| formula | space group | functional | effective valence band density of states (300 K) [cm^-3] | valence-band separation Ev1 − Ev2 within the VBM spin channel [eV] | energy distance to the opposite-spin VBM [eV] |
|---|---|---|---|---|---|
| CrNbO4 | Pbcn | r²SCAN+U | 5.2e+19 | 0.15 | 1.23 |
| LiTlNbCl6 | P-31c | r²SCAN+rVV10 | 7.3e+20 | 0.00 | 1.60 |
| Ba2VS4 | P21/m | r²SCAN+rVV10 | 4.9e+20 | 0.00 | 1.62 |
| Mn3CrO6 | R-3 | r²SCAN+U | 2.4e+20 | 0.07 | 1.57 |